First-principles data

| compound | space group | method | volume per atom [Å³ per atom] |
|---|---|---|---|
| Ga2AlP2As | I-4m2 | DFT (LDA) | 20.6 |